When HgBa<sub>2</sub>O<sub>3</sub> [Imm2] is calculated with r2SCAN, the formation energy is -2.0 eV atom⁻¹.
When Ag<sub>2</sub>S<sub>3</sub> [Fdd2] is calculated with HSE06, the computed minimum direct band gap is 1.76 eV.
When Ti<sub>7</sub>Ba<sub>31</sub>CsPN<sub>32</sub> [P1] is calculated with r2SCANh, the mean atomic volume is 21 A^3/atom.
When Ni<sub>5</sub>Mn<sub>3</sub> [Cmmm] is calculated with r2SCAN, the average energy of a set of vacancies is 1.77 eV.
When MgBe3S4 [P3m1] is calculated with HSE06, the net magnetization is 0.0 μB per atom.
We ran r2SCAN on Pt<sub>12</sub>Th [R-3m] and found that its formation energy is -0.4 eV atom⁻¹.
When BeCdS<sub>2</sub> [I-42d] is calculated with r2SCAN+rVV10, the modulus of rigidity is 35 GPa and the elastic modulus (E) is 91 GPa.
We ran r2SCAN on trirutile MgBi<sub>2</sub>O<sub>6</sub>(110) (on: anion) and found that its adsorption energy of atomic hydrogen on a surface anion is -2.75 eV.